Computed values

compound & symmetry & method & remark & m*/m$_{band}$ (Gutzwiller approximation) & T-linear electronic heat capacity coefficient per formula unit within the Gutzwiller approximation (GA) [mJ/(mol K²)] & r.m.s. on-site magnetic moment per Cartesian component at the largest-moment site (Gutzwiller method) [μB] \\
\hline
TiSb$_{2}$ & I4/mcm & PBEsol+Gutzwiller & - & 1.07 & 1.7 & 1.59 \\
Tb2Mo2C3 & C2/m & PBEsol+Gutzwiller & 4f moments left out & 1.02 & 3.8 & 1.70 \\